Pb₃SiO₈ in Cmmm, no. 65 | DFT (PBEsol) | bulk modulus K: 156 GPa
CdSnSeTe in R-3m | AM05+U+SOC | computed energy band gap: 0.0 eV